m-HfO2, Nb–F complex (Nb_Hf–F_i), charge -1, spin 1/2, about C1 symmetry, nucleus: O with 3 Hf at 2.16 to 2.28 Å and 1 Nb at 2.18 Å, 2.18 Å from the atom with the most spin by PBEsol on HSE06 geometries -> isotropic ¹⁷O HFCC 1.73 MHz, anisotropic part b of the ¹⁷O hyperfine interaction (A∥ = a_iso + 2b) -4.38 MHz, oxygen-17 quadrupole coupling constant (QCC) -0.93 MHz, Voronoi spin population of the atom 0.040 electrons